C8H7CoNO5 (space group No. 2) by r²SCAN+rVV10 shifted to the HSE06 gap → refractive index extrapolated to infinite wavelength 1.78, optical dielectric constant 3.17, n(589 nm) 1.83, long-wavelength birefringence 0.363, Δn at 589 nm 0.405, Vd 24